Calculated properties

According to GGA-PBEsol, Mn₂SbBr (R3m) has a density of states within about 0.2 eV of the Fermi level of 0.509 states/eV per atom, a mean Fermi velocity of 2.538 10⁵ m/s and a largest spin moment on one atom of 3.005 μB.

At the LDA+U level, ThAu₂ (P6/mmm) (at p = 3 GPa) (remark: doubtful) shows a mean Fermi velocity of 4.570 10⁵ m/s.